Calculated properties

formula  system  functional  largest force drawing O back toward the surface [eV/Å]  displacement of O along the outward surface normal at the maximum restoring force [Å]  polar emission angle as the O comes clear of the surface [°]  surface-parallel component of the O kinetic energy at escape [eV]  slab kinetic energy as the O atom clears the surface [eV]  greatest atomic displacement in the substrate at the instant the recoiling O escapes [Å]
bare α-quartz SiO2(0001), closed by siloxane bridges  recoil ejection of O from the surface, 10.5 eV primary knock-on atom O in the topmost position, 2 O–Si bonds to the slab, directed along the normal toward vacuum, 1.44 nm² cell, 0 K, one simulation  r²SCAN molecular dynamics  7.82  0.89  41  0.18  1.10  0.71
surface obtained by adding 4.7 O atoms per nm² to bare W(110)  recoil ejection of O from the surface, O atom 0.01 Å below the topmost atom, with 3 O-W bonds to the surface, 7.779 eV recoil along the outward surface normal, 0.85 nm² cell, 0 K, single trajectory  r²SCAN molecular dynamics  5.46  0.71  5  0.00  0.13  0.08